Simulation summary

MoSi2 (molybdenum disilicide) (I4/mmm), Mo excess of 0.2 at.% / PBEsol + dilute-defect thermodynamics (remark: the same calculation in r2SCAN missed its lab check on diffusion in compounds; a lower path may exist; may not be converged with the cell's size) / effective activation energy at 300 °C of diffusion by the Mo vacancy, formation plus migration (along c): 12.39 eV / effective activation energy at 300 °C of diffusion by the Mo antisite-vacancy pair, formation plus migration (along c): 2.96 eV / effective activation energy at 300 °C of diffusion by the Si antisite-vacancy pair, formation plus migration (along c): 19.19 eV / effective activation energy at 300 °C of diffusion by the divacancy, formation plus migration (along c): 10.26 eV / effective activation energy at 300 °C of diffusion by the Mo interstitial, formation plus migration (along c): 8.33 eV / effective activation energy at 300 °C of diffusion by the Si interstitial, formation plus migration (along c): 9.17 eV